First-principles data

With optB86b-vdW, we obtain for a Ti dopant on a vanadium site in ZnRhRuV in F-43m (substituted fraction x = 1/8) a N(E) within ~0.4 eV of EF of 0.308 states/eV per atom.

With PET-OMat-S (machine-learned potential), we obtain for Sr3As2 in P-3m1 (remark: doubtful: it relaxed to a cell whose proportions differ from the given one's by over 8%) a softest optical mode frequency at q = 0 (negative if unstable) of 78.35 cm^-1.

Calculations on AgCaGe2 in P21/m with LDA yield a V/N of 20.1 A^3/atom.

With rev-vdW-DF2, we obtain for an Ag dopant on a Ni site in NiVP in P-62m (substituted fraction x = 1/9) (remark: doubtful: it includes the strain energy of another functional's geometry) a substitution energy of 2.94 eV.

With HSE06, we obtain for the (1 0 0) surface of GaNiRuV in I-4m2 (film 7.6 angstroms in thickness) a work function φ of 4.64 eV.

With r2SCAN, we obtain for a neutral Ga vacancy in Ba2GaSi3 in Fmmm (24-atom cell) an average nearest-neighbor outward relaxation at the defect site of -0.038 Å and a maximum host-atom displacement of 0.106 Å.

With BEEF-vdW, we obtain for Zn3HgTe4 in Cm a computed minimum vertical band gap of 0.552 eV.

With r2SCAN+D3(BJ), we obtain for a neutral Zr vacancy in ZrTiSe2Te2 in P3m1 (24-atom cell) an average nearest-neighbor outward relaxation at the defect site of 0.089 Å and a maximum host-atom displacement of 0.413 Å.

Calculations on Al2Ga8N4As3P3 in Pm with HSE06 (remark: doubtful: it includes the strain energy of another functional's geometry) yield a ΔE_mix vs. R3m Ga4AlN2P3 and R3m Ga4AlN2As3 of 4.180 meV atom⁻¹.

Calculations on Cd6MgSe6Te in R3m with PBEsol yield a computed maximum bandgap in the neighbourhood of the Fermi energy of 0.433 eV and a computed HOMO-LUMO gap of 0.433 eV.

Calculations on Ti8Ru6CuAg in Fmm2 with SCAN+rVV10 (remark: doubtful: it includes the strain energy of another functional's geometry) yield a formation enthalpy of -0.66 eV atom⁻¹.

With MVS, we obtain for the (1 1 0) surface of AlNiRuMg in F-43m (film 12.6 angstroms in thickness) (remark: doubtful) a N(E) within ~0.2 eV of EF of 0.617 states/eV per atom.

With r2SCAN, we obtain for CrFe2O5 in C2/c a N(E) within ~0.4 eV of EF of 0.407 states/eV per atom and a max. atomic spin moment ms of 3.378 μB.

With r2SCAN+rVV10, we obtain for CoTiP in Pnma a formation enthalpy of -1.17 eV atom⁻¹.

With r2SCAN, we obtain for a neutral La vacancy defect in GaLaSe2 in Pmn21 (32-atom cell, μi = μi(pure element)) a formation enthalpy of 6.30 eV.

Calculations on Pb3SSe2 in P21/m with HSE06 yield a V/N of 28.4 A^3/atom.